Simulation summary

Within HSE06 on r²SCAN geometries, an O atom (bonded to 2 In and 2 Zn; 3.26 Å from the defect) at an O vacancy (charge +2; the missing O was bonded to 2 Ga and 2 Zn; nearest metals Ga at 2.1 Å, Zn at 2.2 Å, Zn at 2.3 Å, Ga at 2.3 Å and In at 3.4 Å) in non-crystalline InGaZnO$_{4}$ formed by cooling at 3 kelvin per picosecond (remark: such values missed their lab check; a learned potential made the glass; the sign means little, as η is near 1) is found to have a quadrupole coupling C_Q of ¹⁷O of 2.15 MHz. Within r²SCAN with semicore states, an O atom (bonded to 2 In and 1 Ga at 1.81 to 2.12 Å) in In-Ga-Zn oxide (amorphous, 4:2:3 metal atomic ratio) (non-defective cell, melt-quench realization 5) (remark: such values missed their lab check; a learned potential made the glass) is found to have a quadrupole coupling C_Q of ¹⁷O of 4.70 MHz. An O atom (bonded to 2 In, 1 Ga and 1 Zn; 3.58 Å from the defect) at interstitial H (charge +1; as a hydroxyl; nearest metals In at 2.4 Å, In at 2.8 Å, In at 2.8 Å, In at 2.9 Å and Ga at 3.0 Å) in In-Ga-Zn oxide (amorphous, 4:1:1 metal atomic ratio) was studied in HSE06 on r²SCAN geometries (remark: such values missed their lab check; a learned potential made the glass), where its quadrupole coupling C_Q of ¹⁷O equals -2.52 MHz. An O atom (bonded to 4 Zn; 3.14 Å from the defect) at an O vacancy holding two H (charge +2; as one H on metal and a hydroxyl; the missing O was bonded to 2 In and 1 Ga; nearest metals Ga at 1.7 Å, In at 2.1 Å, Zn at 3.2 Å, In at 3.3 Å and Zn at 3.4 Å) in In-Ga-Zn oxide (amorphous, 5:1:6 metal atomic ratio) was studied in r2SCAN (remark: such values missed their lab check; a learned potential made the glass; the sign means little, as η is near 1), where its quadrupole coupling C_Q of ¹⁷O equals 2.55 MHz and its field-gradient asymmetry η equals 0.90. An O atom (bonded to 1 Ga and 2 Zn at 1.88 to 1.91 Å) in In-Ga-Zn oxide (amorphous, 2:1:1 metal atomic ratio) (non-defective cell, melt-quench realization 5) was studied in r2SCAN (remark: such values missed their lab check; a learned potential made the glass), where its quadrupole coupling C_Q of ¹⁷O equals 4.79 MHz and its field-gradient asymmetry η equals 0.72. An O atom (bonded to 2 In and 2 Ga; 3.82 Å from the defect) at an O vacancy (charge 0; the missing O was bonded to 3 In; nearest metals In at 1.8 Å, In at 2.2 Å, In at 2.3 Å, In at 2.8 Å and Ga at 3.8 Å) in amorphous In-Ga oxide (In:Ga = 3:1) was studied in HSE06 on r²SCAN geometries (remark: such values missed their lab check; a learned potential made the glass), where its quadrupole coupling C_Q of ¹⁷O equals 2.03 MHz. Within r2SCAN, an O atom (bonded to 3 In and 1 Zn at 2.04 to 2.33 Å) in In-Ga-Zn oxide (amorphous, 2:1:2 metal atomic ratio) (non-defective cell, melt-quench realization 4) (remark: such values missed their lab check; a learned potential made the glass) is found to have a quadrupole coupling C_Q of ¹⁷O of 3.50 MHz and a field-gradient asymmetry η of 0.50. An O atom (bonded to 3 Ga at 1.88 to 1.97 Å) in Ga$_{2}$O$_{3}$ in the amorphous phase (non-defective cell, melt-quench realization 1) was studied in LAK on r²SCAN geometries (remark: such values missed their lab check; a learned potential made the glass), where its quadrupole coupling C_Q of ¹⁷O equals 3.42 MHz.